compound	case	functional	remark	result
Si2H6 adsorbed on Ru(0001) precovered with 11.8 O per nm²	1.02 nm² cell	rev-vdW-DF2	it may split as it lands	q$_{ads}$ (Bader) 0.21 e; adsorbate-induced work function change -0.85 eV; upper end of the adsorbate's harmonic vibrational spectrum 2201 cm^-1
gas-phase reaction InCl3(CO) → InCl3 + CO	-	ωB97M(2)//PBE0-D3(BJ)	this method missed its lab check	DH_298 (bond dissociation enthalpy) 34.1 kJ mol⁻¹
the gas-phase dissociative electron attachment e⁻ + In(CH2tBu)Cl2 → In(CH2tBu)Cl⁻ + Cl	-	ωB97M-V//ωB97X-D3(BJ)	not checked against measurements	thermochemical threshold at 0 K 1.88 eV
amorphous In-Ga-Zn-O (In:Ga:Zn = 2:1:3)	Zn atom (bonded to 5 O; 2.60 Å from the defect) at an O vacancy holding two H (charge 0; as two H on metals; the missing O was bonded to 1 In, 1 Ga and 2 Zn; nearest metals Ga at 1.9 Å, Zn at 2.1 Å, Zn at 2.1 Å, In at 2.4 Å and Zn at 3.3 Å)	HSE06 on r²SCAN geometries	such values missed their lab check; a learned potential made the glass	C_Q(⁶⁷Zn) 31.7 MHz
surface reaction BH$_{3}$(ads) + F(ads) → BH$_{2}$(ads) + HF(ads) on Rh(111)	-	optB88-vdW//rev-vdW-DF2	not checked against measurements	ΔE of reaction with adsorbates at infinite separation 0.07 eV
gas-phase reaction GeMe3(OiPr) → GeMe3(OH) + propene	-	ωB97M-V//PBE0-D3(BJ)	not checked against measurements	ΔH‡_298K for a single step 259.3 kJ mol⁻¹; one-step activation free energy at 298 K and 1 bar 257 kJ mol⁻¹; one-step activation free energy at 500 K and 1 bar 255 kJ mol⁻¹; one-step activation free energy at 700 K and 1 bar 254 kJ mol⁻¹
F on O's site in a stack of amorphous ZrO2 between TiN(001) electrodes	2.0 Å from the electrode's outer plane at interface 1, at a site bonded to 1 Ti + 3 Zr, 8.6×10¹³ per cm²	HSE06 hybrid DFT	one site in one model; includes another atom's leaving its site; includes a wider rearrangement of the stack; far spins add noise; not checked against measurements	formation energy at the metal gate Fermi level, chemical potentials from F$_{2}$ and O$_{2}$ molecules -0.67 eV
reaction Ni(iPr-amd)* + H* → Ni* + HiPr-amd* on Al/Ni-terminated NiAl(110)	HiPr-amd: N,N'-diisopropylacetamidine, iPr-amd: N,N'-diisopropylacetamidinate	r²SCAN+rVV10//rev-vdW-DF2	the same calculation in rev-vdW-DF2 missed its lab check; the saddle is only one stage's, and another may be higher; a much lower path may exist; DFT didn't follow the whole path	E$_{a}$ relative to separately adsorbed reactants 1.66 eV
clean W(110) vs. amorphous SiO$_{2}$ with 4.1 OH/nm²	initial uptake of Hf(NO3)4 after the inhibitor acetic acid (100 Pa; a full layer wherever it stays), precursor pressure of 10 Pa	transition-state theory on optB88-vdW//r²SCAN+rVV10 (no better than guessing on published processes)	r2SCAN+rVV10 missed its lab check on sticking probabilities; first steps on ideal surfaces, not a film's selectivity; one patch of a glass that a learned potential made; the limits are for a further step that takes 1 s or no time; the slab has a lower form; this approach missed its lab check on selectivity; uptake on W(110) is rough	lower limit of log10 of the uptake-rate ratio W(110)/SiO$_{2}$ at 150 °C 0.0; upper end of the range of log10(rate on W(110) / rate on SiO$_{2}$) for uptake at 150 °C 8.8
elementary step SiF$_{2}$CH$_{3}$* → CH$_{3}$* + SiF$_{2}$* on the Ru/Si-terminated (110) surface of RuSi in the CsCl structure type	-	optB88-vdW//rev-vdW-DF2	the same calculation in rev-vdW-DF2 missed its lab check	E$_{a}$ from the adsorbed reactant 1.06 eV
amorphous In-Ga-Zn-O (In:Ga:Zn = 1:2:1)	O atom (of a hydroxyl; neighbours Zn at 2.03 Å (which has 4 O), In at 2.14 Å (6 O), In at 2.44 Å (6 O); H at 0.973 Å; 0.97 Å from the defect) at interstitial H (charge +1; as a hydroxyl; nearest metals Zn at 2.4 Å, In at 2.6 Å, In at 2.6 Å, Ga at 2.9 Å and Ga at 3.0 Å)	r²SCAN with half a core hole	such values missed their lab check; a learned potential made the glass	shift in the O K-edge absorption threshold with respect to the same atom without the defect 1.61 eV; shift of the intensity-weighted mean energy of the O K-edge absorption vs. the same atom with the defect absent 1.15 eV
polar orthorhombic (Pca21) ZrO2 with Al on 12.5% of the cation sites, Ge on 6.25% of the cation sites and compensating vacancies on 3.12% of the O sites	stress-free, one quasi-random Zr26Al4Ge2O62 cell, single domain, axis 1 the long one and 3 along the polarization as counted from fluorite	HSE06 hybrid DFT	not checked against measurements; the polar phase is strongly distorted	piezoelectric strain coefficient d33,f of a laterally clamped film, along c -7.44 pm/V